Simulation summary

Compound	Space group	Method	Volume [Å³ per atom]
tetragonal Hf5Te4	I4/m	DFT (PBEsol)	23.3